Within rev-vdW-DF2, HCHO on the (111) surface of rhodium precovered with 9.9 CO species per nm² (1.01 nm² cell) is found to have a nearest-neighbour O_ads–Rh_surf distance of 2.12 angstrom, a r(C–H) within the adsorbate of 1.10 angstrom and a r(C–O) within the adsorbate of 1.23 angstrom.
Within r2SCAN, Mo substituting for Ni at the Σ9 (221)[1-10] symmetric tilt grain boundary in CsCl-type NiAl (most stable site, one solute atom per 0.74 nm²) is found to have a r<sub>min</sub>(Mo–Ni) measured from the solute of 2.55 angstrom, a r<sub>min</sub>(Mo–Al) measured from the solute of 2.56 angstrom, a Q<sub>Bader</sub>(Mo solute) of -1.99 e, a Hirshfeld magnetic moment on the Mo solute atom of 0.00 μB and a Voronoi volume of the Mo solute of 12.9 Å^3.
Re solute in molybdenum mononitride (MoN) [Pnma, #62] (rich limits set by the pure elements or spontaneous vacancies, ignoring other compounds) was studied in RPBE on r2SCAN geometries (remark: the same calculation in r2SCAN missed its lab check; the perfect host can distort, which makes this less sure; this route is in doubt), where its activation energy for Mo-vacancy-mediated diffusion at equilibrium under Mo-rich conditions, referenced to the most stable site equals 3.03 eV and its activation energy for Mo-vacancy-mediated diffusion at equilibrium under N-rich conditions, referenced to the most stable site equals 2.59 eV.
C on O's site next to Nb on Zr's site in monoclinic ZrO2 [P21/c] (charge 0, spin 1/2, on the O site with 4 Zr at a mean 2.21 Å, about C1 symmetry, nucleus: Zr with 6 O at 2.04 to 2.29 Å and 1 C at 2.38 Å, 2.38 Å from the atom with the most spin) was studied in HSE06 (remark: hardly checked against measurements for such a metal; this charge is never the stable one; the isotropic part is numerically unsure by about 3 MHz; the isotropic part lacks core polarization), where its smallest-magnitude principal value of the ⁹¹Zr hyperfine tensor equals -36.9 MHz, its ⁹¹Zr principal hyperfine coupling constant of intermediate magnitude equals -39.4 MHz and its ⁹¹Zr principal hyperfine coupling constant of largest magnitude equals -77.4 MHz.